Calculated properties

Task: estimate the r2SCAN+SOC result for Pd12In3Sb (space group P4/mmm).
Answer: mean density of states in a window of roughly ±0.4 eV centred on EF 0.588 states/eV per atom